Calculated properties

chalcopyrite AgGaS$_2$, (1 1 0) surface plane, 4.1 Å film by DFT (PBE) => surface energy per unit area 0.27 J/m2
B2 C1 Ni2 Y1 (No. 139), (1 0 0) surface plane, 3.5 Å film by PET-MAD-S 1.6 (machine-learned potential) => surface energy per unit area 2.25 J/m2
low quartz (SiO$_2$), (0001) surface plane, 9.1 Å film by DFT (PBE) (remark: doubtful: it includes the strain energy of another functional's geometry) => surface energy per unit area 2.22 J/m2; vs measured: SiO2 (quartz, P3121): mean surface energy 0.78 J/m² (powder)
Nb (Im-3m), (110) surface, 7.0 Å film by WC (remark: doubtful: it includes the strain energy of another functional's geometry) => surface energy per unit area 2.35 J/m2; vs measured: Nb (Im-3m): mean surface energy 2.1 J/m² (high temperature, near melting point)
TiCoNiSi6 (I4mm), (100) surface, 5.4 Å film by SevenNet-0 (machine-learned potential) => surface energy per unit area 1.10 J/m2
Nb2TiC3 (Immm), (010) surface, 8.9 Å film by PET-OMat-S (machine-learned potential) => surface energy per unit area 1.26 J/m2
Cu2 Ni1 (No. 71), (1 0 0) surface plane, 5.0 Å film by DFT (PBEsol) => surface energy per unit area 2.21 J/m2
C1 Hf4 N1 (No. 65), (0 1 0) surface plane, 3.8 Å film by r²SCAN+rVV10 (remark: doubtful: it includes the strain energy of another functional's geometry) => surface energy per unit area 2.54 J/m2
NbS2 (P42/mnm), (101) surface, 8.7 Å film by DFT (PBE) (remark: doubtful: it includes the strain energy of another functional's geometry) => surface energy per unit area 0.29 J/m2
Ge1 N6 Si2 Zn3 (No. 157), (10-10) surface plane, 14.0 Å film by r²SCAN+D3(BJ) (remark: doubtful: it includes the strain energy of another functional's geometry) => surface energy per unit area 1.48 J/m2
Ir1 Ru1 (No. 123), (1 1 0) surface plane, 7.7 Å film by DFT (PBE) => surface energy per unit area 3.03 J/m2
As2 Fe2 Sr1 (No. 139), (1 0 1) surface plane, 11.3 Å film by DFT-LDA (remark: doubtful: it includes the strain energy of another functional's geometry) => surface energy per unit area 1.59 J/m2
Cl4 K2 Mg1 (No. 139), (1 0 0) surface plane, 9.8 Å film by DFT (PBEsol) => surface energy per unit area 0.18 J/m2
ordered Hf$_{0.5}$Ti$_{0.5}$Si$_2$ (No. 38), (0 1 0) surface plane, 5.4 Å film by r2SCAN meta-GGA (remark: doubtful: it includes the strain energy of another functional's geometry) => surface energy per unit area 2.14 J/m2
CoNiAl2 (P21), (001) surface, 18.3 Å film by vdW-DF-cx (remark: doubtful: it includes the strain energy of another functional's geometry) => surface energy per unit area 2.83 J/m2
N1 Na1 O2 (No. 44), (1 0 0) surface plane, 3.5 Å film by LAK (remark: doubtful: it includes the strain energy of another functional's geometry) => surface energy per unit area 0.28 J/m2